Computed values

* hydroxylated HfO2(-111) of the monoclinic phase, with 2.3 terminal and 2.3 bridging OH groups per nm², reaction O-BCl2* + H2O → O-BCl(OH)* + HCl (co-reactant's ligand exchange; following O-H* + BCl3 → O-BCl2* + HCl; the grafted B is bonded to two O of the surface), simulation cell of area 1.31 nm²: HSE06-D3(BJ)//r2SCAN+rVV10 (remark: the reference surface relaxed to a lower form) calculated E_LUMO − E_HOMO of the thin slab before the step (surface states counted) 5.95 eV, highest occupied level of the slab relative to the vacuum level before the reaction -8.05 eV, pre-reaction slab LUMO (vs. vacuum) -2.10 eV
* α-cristobalite SiO2(101) surface with 4.9 single silanol groups/nm², reaction O-InEt2* + NH3 → O-InEt(NH2)* + C2H6 (co-reactant's ligand exchange; following O-H* + InEt3 → O-InEt2* + C2H6; the grafted In is bonded to one O and one OH of the surface), simulation cell of area 1.63 nm²: HSE06-D3(BJ)//r2SCAN+rVV10 calculated E_LUMO − E_HOMO of the thin slab before the step (surface states counted) 5.28 eV, highest occupied level of the slab relative to the vacuum level before the reaction -6.46 eV, pre-reaction slab LUMO (vs. vacuum) -1.17 eV, calculated thin-slab Eg at the TS including surface states 5.55 eV, calculated E_LUMO − E_HOMO of the thin slab after the step (surface states counted, any volatile product removed) 5.67 eV, E_HOMO − E_vac of the slab after the reaction step with any gaseous product removed -6.89 eV
* Si(100)(2×1) with two Br atoms per dimer (one on each Si), etch step (*Si)2(*SiBr)SiBr + Cl2(g) → (*Si)2SiBrCl + *SiBrCl (Cl2 breaking the Si-Si dimer bond), in-plane cell area of 1.18 nm²: HSE06-D3(BJ)//r2SCAN+rVV10 (remark: its k-points omit Γ, so the gap may be too wide) calculated thin-slab energy gap before the reaction step, taking surface states into account 1.93 eV, highest occupied level of the slab relative to the vacuum level before reaction -6.26 eV, E_LUMO (slab, before reaction, vs. vacuum) -4.33 eV, calculated thin-slab band gap including surface states with the products adsorbed 1.91 eV
* bare bixbyite In2O3(111), etch step ClF3(g) → ClF2 (on 1 In and 1 O) + F (on 2 In) (ClF3 breaking its Cl-F bond), 1.78 nm² cell: r2SCAN+rVV10 calculated thin-slab energy gap before the reaction step, taking surface states into account 1.39 eV, calculated Eg of the thin slab at the TS, surface states included 1.41 eV, calculated thin-slab band gap including surface states with the products adsorbed 1.40 eV
* (10-10) face of β-Si3N4 bearing 4.5 NH2 and 4.5 NH per 100 Å², reaction N-H* + WF6 → N-WF5* + HF (first ligand exchange), simulation cell of area 1.32 nm²: HSE06-D3(BJ)//r2SCAN+rVV10 (remark: other bonds change too) calculated thin-slab Eg at the TS including surface states 2.85 eV, calculated E_LUMO − E_HOMO of the thin slab after the step (surface states counted, any volatile product removed) 3.16 eV, E_HOMO − E_vac of the slab after the reaction step with any gaseous product removed -6.71 eV, lowest unoccupied energy level of the product slab with respect to vacuum, without any gaseous by-product -3.55 eV
* clean GaAs(110), etch step *GaBr + HBr(g) → *GaBr-Br + H (on 1 As), where Br is shared with Ga (HBr splitting its H-Br bond; once the site has reacted with 1 HBr), in-plane cell area of 1.35 nm²: HSE06-D3(BJ)//r2SCAN+rVV10 (remark: its k-points omit Γ, so the gap may be too wide; the molecule first splits at other atoms; the saddle covers only a later part of the step) calculated Eg of the thin slab at the TS, surface states included 2.03 eV
* AlN(10-10), with one F on each top Al and one H on each top N, etch step *Al + *NH2 + HBr(g) → *Al-Br + NH3(g) (HBr turning NH2 into NH3; once the site has reacted with 1 HBr), 0.93 nm² cell: HSE06-D3(BJ)//r2SCAN+rVV10 (remark: includes the relief of any strain from the step before; the reference surface relaxed to a lower form) calculated post-step slab gap (thin slab, incl. surface states, free of gaseous products) 4.90 eV, vacuum-referenced energy of the slab's highest occupied state after reaction and desorption of any volatile product -8.45 eV, vacuum-aligned lowest unoccupied level of the product slab, free of gaseous products -3.54 eV